DFT results

formula	space group	method	result
tetragonal SrPt4Ga2	P42/mnm, tetragonal	DFT (r2SCAN)	reflectivity for light of wavelength 450 nm 53 %; reflectivity for light of wavelength 550 nm 55 %; reflectivity for light of wavelength 633 nm 53 %; reflectivity for light of wavelength 650 nm 53 %
orthorhombic SrPtO3	Pnma, orthorhombic	DFT (r2SCAN)	E_hull 59 meV/atom; cohesive energy of the solid 4.86 eV/atom; D_calc 8.78 g cm⁻³; formation energy with SOC -1.684 eV/atom
tetragonal Mg(VO)2(PO4)2·4H2O	I4/m, tetragonal	hybrid DFT (HSE06)	maximum absolute local magnetic moment on V (atomic-sphere integration) 0.71 Bohr magnetons
trigonal Pr4Mn2As5	P-3m1, trigonal	DFT (r2SCAN)	maximum sphere-projected spin moment ms without 4f moments 4.00 Bohr magnetons
triclinic C11H12ClNO4	P-1, triclinic	r2SCAN+rVV10	absolute value of eQV_zz/h at the chlorine nucleus 7.36 MHz; position of the highest-frequency peak in the chlorine NQR spectrum 4.20 MHz
tetragonal La2Sc2Ga2O	I4/mmm, tetragonal	DFT (r2SCAN)	C_abs/V of a small sphere in water (400–700 nm) 19 μm²/μm³; C_abs/V of a small sphere in water (700–1350 nm) 6.0 μm²/μm³
tetragonal Mg30ZnNiO32	P4/mmm, tetragonal	r2SCAN+U	effective mass of electrons 28.00 m₀
tetragonal MgCrB4	I-4m2, tetragonal	DFT (r2SCAN)	total magnetic moment per atom 0.00 μB/atom
triclinic C16H12N2O3	P-1, triclinic	DFT (r2SCAN)	r2SCAN band gap without spin-orbit coupling 2.44 eV
triclinic Rb2TlTiI6	P-1, triclinic	r2SCAN+U+rVV10 shifted to the HSE06 gap	calculated onset–gap separation (E_onset − E_gap) 0.07 eV; absorption threshold for vertical transitions at α = 10 μm⁻¹ 3.07 eV; direct contribution to the absorption coefficient at 589 nm 0.00 per μm; ideal solar cell efficiency for a 0.5 μm thick absorber with direct absorption only 13.5 %
orthorhombic La4SbTeSe2	Imma, orthorhombic	r2SCAN+rVV10	C_abs/V of a small sphere in water (400–700 nm) 14 μm²/μm³; C_abs/V of a small sphere in water (700–1350 nm) 21 μm²/μm³
hexagonal Hf2Fe3Ge	P63/mmc, hexagonal	DFT (r2SCAN)	site-resolved magnetic moment (Hf) -0.50 Bohr magnetons; site-resolved magnetic moment (Fe) 2.18 Bohr magnetons
RbNaMnCl6	P312	r2SCAN+U+rVV10	mean atoms-in-molecules (AIM) basin volume for Rb 28.6 Å³; mean atoms-in-molecules (AIM) basin volume for Na 9.0 Å³; mean atoms-in-molecules (AIM) basin volume for Mn 8.4 Å³; mean atoms-in-molecules (AIM) basin volume for Cl 33.2 Å³
tetragonal LaCr2P2	I4/mmm, tetragonal	DFT (r2SCAN)	unscreened plasma energy of the conduction electrons 2.66 eV; lowest of the three principal unscreened plasma energies 1.49 eV; ħω of the lowest plasmon 16.31 eV; total solar absorptance of an opaque surface 52 %; daylight transmission at 10 nm thickness 28 %; spectral extent of optical hyperbolicity 0.00 eV
orthorhombic La2Rh4Sn3	Cmce, orthorhombic	DFT (r2SCAN)	interband part of Im ε(ω) at a photon energy of 3 eV 12; interband part of Im ε(ω) at a photon energy of 5 eV 8.9
NaRhBi	P4/nmm	DFT (r2SCAN)	interband part of Im ε(ω) at a photon energy of 3 eV 8.7; interband part of Im ε(ω) at a photon energy of 5 eV 6.4